Simulation summary

Task: estimate the ωB97M-V//r2SCAN+rVV10 result for Mo(CO)6 adsorbed on a full inhibitor layer of CF3COOH (bound by CF3COOH + OH* → C2O2F3* + H2O; 3.6 per nm²) on amorphous Al2O3 film surface with an areal OH density of 7.2/nm² (supercell area of 1.11 nm²) (remark: not checked against measurements; one patch of a glass that a learned potential made; the slab has a lower form).
Answer: adsorption energy for molecular (undissociated) adsorption, negative if favourable -0.65 eV

Task: estimate the r2SCAN+rVV10 result for (dimethylamino)trimethylsilane adsorbed on W(110)-(2×1)-O (0.5 ML, threefold hollow sites) (supercell area of 1.13 nm²) (remark: not checked against measurements).
Answer: adsorption energy for molecular (undissociated) adsorption, negative if favourable -0.85 eV

Task: estimate the RPBE//r2SCAN+rVV10 result for HCOOH adsorbed on bare Ru(0001) slab (supercell area of 1.01 nm²) (remark: not checked against measurements).
Answer: adsorption energy for molecular (undissociated) adsorption, negative if favourable -0.16 eV

Q: What does rev-vdW-DF2//r2SCAN+rVV10 give for (cyclopentadienyl)tris(dimethylamido)hafnium adsorbed on amorphous HfO2 film surface with an areal OH density of 6.7/nm² (supercell area of 1.19 nm²) (remark: not checked against measurements; includes a rearrangement of the surface; one patch of a glass that a learned potential made)?
A: The adsorption energy for molecular (undissociated) adsorption, negative if favourable is -1.42 eV.

Task: estimate the ωB97M-V//r2SCAN+rVV10 result for tricarbonyl(trimethylenemethane)ruthenium adsorbed on a full inhibitor layer of trichloro(propyl)silane (bound by Si(nPr)Cl3 + H* → SiC3H7Cl2* + HCl; 2.6 per nm²), less one molecule per cell, on amorphous Si3N4 with 4.3 NH2 and 4.3 NH per nm² (1.16 nm² cell) (remark: not checked against measurements; one patch of a glass that a learned potential made; the slab has a lower form).
Answer: adsorption energy for molecular (undissociated) adsorption, negative if favourable -0.57 eV

Task: estimate the HSE06-D3(BJ)//r2SCAN+rVV10 result for RuO4 adsorbed on a full inhibitor layer of trimethoxy(phenyl)silane (bound by SiPh(OMe)3 + H* → SiC8H11O2* + CH4O; 2.1 per nm²), less one molecule per cell, on amorphous SiO2 film surface with an areal OH density of 4.1/nm² (supercell area of 1.45 nm²) (remark: not checked against measurements; one patch of a glass that a learned potential made; the reference layer relaxed to a lower form; the slab has a lower form).
Answer: adsorption energy for molecular (undissociated) adsorption, negative if favourable -0.67 eV

Task: estimate the rev-vdW-DF2//r2SCAN+rVV10 result for bis(tert-butylimido)bis(dimethylamido)molybdenum adsorbed on a full inhibitor layer of bis(dimethylamino)dimethylsilane (bound by SiMe2(NMe2)2 → SiC6H17N2* + ½ H2; 2.0 per nm²), less one molecule per cell, on bare Mo(110) slab (supercell area of 1.54 nm²) (remark: not checked against measurements; the inhibitors move aside, over an unknown barrier).
Answer: adsorption energy for molecular (undissociated) adsorption, negative if favourable -1.11 eV

Q: What does optB88-vdW//r2SCAN+rVV10 give for 1-octanethiol adsorbed on clean TiN(100) (supercell area of 1.78 nm²) (remark: not checked against measurements)?
A: The adsorption energy for molecular (undissociated) adsorption, negative if favourable is -1.56 eV.

Task: estimate the optB88-vdW//r2SCAN+rVV10 result for HfCl4 adsorbed on a full inhibitor layer of hexanethiol (bound by HexSH → C6H13S* + ½ H2; 6.1 per nm²) on bare Cu(111) slab (supercell area of 1.48 nm²) (remark: not checked against measurements).
Answer: adsorption energy for molecular (undissociated) adsorption, negative if favourable -0.39 eV